{"formula": "AlAuS2", "sg": "Ibam", "xc": "PET-OMat-S+D3(BJ) (machine-learned potential)", "energy of formation [eV/atom]": -0.8}
{"formula": "Pt2TiSe3Te3", "sg": "P3m1", "xc": "r2SCAN+D3(BJ)-ATM", "density of states within about 0.4 eV of the Fermi level [states/eV per atom]": 0.387, "spin polarisation near the Fermi level [%]": 37.95, "largest spin moment on one atom [μB]": 0.366}
{"formula": "GaIn5Se3S3", "sg": "P3m1", "xc": "r2SCAN+D3(BJ)", "lattice constant a [Å]": 3.901, "lattice constant c [Å]": 24.67}
{"formula": "Be2MgSe3", "sg": "Cc", "xc": "DFT (r2SCAN)", "volume [Å³/atom]": 20}
{"formula": "Ti2Zr2C3N", "sg": "R-3m", "case": "(11-20) slab, 4.7 Å film", "xc": "DFT (r2SCAN)", "surface energy [J/m2]": 3.4}
{"formula": "HP3-SiS2", "case": "Si-site W, 1 in 8", "xc": "DFT (r2SCAN)", "lattice constant a [Å]": 5.556, "lattice constant c [Å]": 8.942, "mean distance from the doped site to its 4 nearest neighbours [Å]": 2.249, "change in volume per atom [%]": 3.279}
{"formula": "AlGa5P3As3", "sg": "P3m1", "case": "neutral interstitial H atom, 36-atom cell, from the pure elements", "xc": "DFT (LDA)", "remark": "doubtful: it includes the strain energy of another functional's geometry", "defect formation energy [eV]": 1.6}
{"formula": "MoNb2Ta2P5", "sg": "P-6m2", "xc": "HISS", "density of states within about 0.4 eV of the Fermi level [states/eV per atom]": 0.225}